{"compound": "GaTb3C", "space_group": "Pm-3m", "system": "(100) face", "method": "DFT-r2SCAN", "E_surf [J m⁻²]": 1.13}
{"compound": "SrGeTeO6", "space_group": "P312", "system": "(11-22) face", "method": "DFT-r2SCAN", "E_surf [J m⁻²]": 1.03}
{"compound": "HgCu2GeTe2Se2", "space_group": "C2", "system": "(100) face", "method": "DFT-r2SCAN", "E_surf [J m⁻²]": 0.30}
{"compound": "SnTiO4", "space_group": "Cmmm", "system": "(010) face", "method": "r²SCAN+rVV10", "E_surf [J m⁻²]": 1.25}
{"compound": "Sr2Zn2As3", "space_group": "C2/m", "system": "(10-1) surface", "method": "DFT-r2SCAN", "E_surf [J m⁻²]": 0.61}
{"compound": "Ag7Pd", "space_group": "Fm-3m", "system": "(331) face", "method": "DFT-r2SCAN", "E_surf [J m⁻²]": 1.13}
{"compound": "Sr2TmBiO6", "space_group": "P21/c", "system": "(010) surface", "method": "DFT-r2SCAN", "E_surf [J m⁻²]": 1.29}
{"compound": "Zn4Pt2Y", "space_group": "I4/mmm", "system": "(321) face", "method": "DFT-r2SCAN", "E_surf [J m⁻²]": 1.24}
{"compound": "ZrSrSi2O7", "space_group": "P2_1/c", "system": "(110) face", "method": "r²SCAN+rVV10", "E_surf [J m⁻²]": 1.37}
{"compound": "AlPtMn", "space_group": "P6_3/mmc", "system": "(10-12) face", "method": "DFT-r2SCAN", "E_surf [J m⁻²]": 1.55}
{"compound": "InSiTe3", "space_group": "P-31m", "system": "(0001) surface", "method": "r²SCAN+rVV10", "E_surf [J m⁻²]": 0.14}
{"compound": "SrCd", "space_group": "Pm-3m", "system": "(211) surface", "method": "DFT-r2SCAN", "E_surf [J m⁻²]": 0.63}